Computed values

Within DD-PBE0 on HSE06 geometries, a complex of chromium in an interstitial position and substitutional zinc in diamond cubic Si (space group #227) (charge -1, spin 5/2, about C3v symmetry, nucleus: Zn with 4 Si at 2.28 to 2.45 Å and 1 Cr at 2.48 Å, part of the defect, 2.48 Å from the atom with the most spin) is found to have a CQ(⁶⁷Zn) of -26.2 MHz and a local spin population from Voronoi analysis of 0.057 electrons.
An osmium substitutional on zinc in zincite (ZnO) (charge +3, spin 1/2, about Cs symmetry, nucleus: Zn with 3 O at 1.89 to 1.97 Å, 3.11 Å from the atom with the most spin) was studied in PBEsol on HSE06 geometries, where its CQ(⁶⁷Zn) equals 51.5 MHz and its local spin population from Voronoi analysis equals 0.015 electrons.
Within r²SCAN on HSE06 geometries, a complex of a zinc substitutional on aluminum and a magnesium substitutional on aluminum in wurtzite AlN (space group #186) (charge 0, spin 1, about Cs symmetry, nucleus: Zn with 4 N at 1.93 to 2.13 Å, part of the defect, 2.06 Å from the atom with the most spin) is found to have a CQ(⁶⁷Zn) of -36.5 MHz and a local spin population from Voronoi analysis of 0.112 electrons.
Zn on Al's site next to interstitial H in α-Al2O3 (space group R-3c) (charge +2, spin 1, about C1 symmetry, nucleus: Zn with 3 O at 1.86 to 1.89 Å, part of the defect, 3.12 Å from the atom with the most spin) was studied in HSE06 hybrid DFT, where its CQ(⁶⁷Zn) equals 46.1 MHz, its asymmetry of the EFG tensor equals 0.18, its local spin population from Voronoi analysis equals -0.001 electrons, its local p-channel spin population (PAW-sphere projection) equals -0.001 electrons and its integrated d spin density inside the atomic PAW sphere equals 0.001 electrons.
Within HSE06 hybrid DFT, a complex of a zinc substitutional on gallium and a magnesium substitutional on gallium in beta-Ga₂O₃ (charge -1, spin 1/2, on the Ga site with 4 O at a mean 1.84 Å and the Ga site with 6 O at a mean 2.00 Å, about C1 symmetry, nucleus: Zn with 4 O at 1.89 to 1.99 Å, part of the defect, 1.99 Å from the atom with the most spin) is found to have a CQ(⁶⁷Zn) of 24.9 MHz, an asymmetry of the EFG tensor of 0.45, a local spin population from Voronoi analysis of 0.005 electrons, a PAW-sphere s spin population of the atom of -0.003 electrons, a local p-channel spin population (PAW-sphere projection) of -0.006 electrons and an integrated d spin density inside the atomic PAW sphere of 0.014 electrons.
Li on Zn's site next to interstitial F in InGaZnO4 (space group P2/m) (Ga and Zn ordered in rows, charge +1, spin 3/2, about C1 symmetry, nucleus: Zn with 4 O at 1.94 to 1.98 Å, 4.22 Å from the atom with the most spin) was studied in HSE06 hybrid DFT, where its CQ(⁶⁷Zn) equals -6.40 MHz, its asymmetry of the EFG tensor equals 0.55, its local spin population from Voronoi analysis equals 0.002 electrons, its PAW-sphere s spin population of the atom equals -0.006 electrons, its local p-channel spin population (PAW-sphere projection) equals -0.007 electrons and its integrated d spin density inside the atomic PAW sphere equals 0.016 electrons.
Within HSE06 hybrid DFT, a zinc substitutional on magnesium in MgO (space group #225) (charge +1, spin 1/2, about D2h symmetry, nucleus: Zn with 6 O at 2.02 to 2.13 Å, part of the defect, 2.02 Å from the atom with the most spin) (remark: the sign means little, as η is near 1) is found to have a CQ(⁶⁷Zn) of -21.7 MHz and an asymmetry of the EFG tensor of 0.98.